Calculated properties

Task: estimate the r2SCAN+rVV10 result for stannite Cu2CdSiTe4 (space group I-42m).
Answer: r2SCAN phonon thermal conductivity in the a direction at 300 K from Boltzmann transport theory 5.37 W/mK, b-axis lattice thermal conductivity at 300 K from the Boltzmann transport equation with r2SCAN 5.37 W/mK, c-axis phonon thermal conductivity κ_ph at T = 300 K (Boltzmann transport equation, r²SCAN meta-GGA) 4.18 W/mK, Λ_50 at 300 K (phonon BTE, r2SCAN) 111.8 nm, isotopically pure average lattice thermal conductivity at 300 K (r2SCAN, BTE) 5.04 W/mK and proportion of heat-carrying phonon scattering due to four-phonon interactions in an r2SCAN BTE calculation at 300 K 18.0 %